formula	system	theory	remark	result
a-SiO2 with a surface OH coverage of 4.1 per nm²	reaction CCTBA → Co2(CO)5(C6H10)* + CO (CCTBA = dicobalt hexacarbonyl tert-butylacetylene) at a full inhibitor layer of (dimethylamino)trimethylsilane (bound by SiMe3(NMe2) + H* → SiC3H9* + C2H7N; 2.8 per nm²), 1.45 nm² slab cell, gas phase at 10 Pa	transition-state theory on HSE06-D3(BJ)//r2SCAN+rVV10	not checked against measurements; from a constrained structure, not a true saddle; its electronic state is in doubt; one patch of a glass that a learned potential made; the final products' energy is unknown; the slab has a lower form; with estimated vibrations	base-10 logarithm of the per-site net rate in s⁻¹ at 150 °C, assuming no competing reactions -41.8; base-10 logarithm of the per-site net rate in s⁻¹ at 250 °C, assuming no competing reactions -33.9; base-10 logarithm of the per-site net rate in s⁻¹ at 350 °C, assuming no competing reactions -28.5
bare TiN(100) surface	reaction [C2H5S]* + MoCl5 → Cl* + [C2H5S]MoCl4* at a full inhibitor layer of ethanethiol (bound by EtSH → C2H5S* + ½ H2; 5.0 per nm²), 1.78 nm² slab cell, gas phase at 10 Pa	transition-state theory on r2SCAN+rVV10	not checked against measurements; from a constrained structure, not a true saddle; in the adsorbed product the ligand only bridges to the surface; its electronic state is in doubt; no saddle was found; other bonds change too; the adsorbed precursor is ionized, so this holds only at about one per cell; the product can fall back, so it assumes a further step that takes 1 s; with estimated vibrations	base-10 logarithm of the per-site net rate in s⁻¹ at 250 °C, assuming no competing reactions 4.1; base-10 logarithm of the per-site net rate in s⁻¹ at 400 °C, assuming no competing reactions 3.9; base-10 logarithm of the per-site net rate in s⁻¹ at 550 °C, assuming no competing reactions 0.7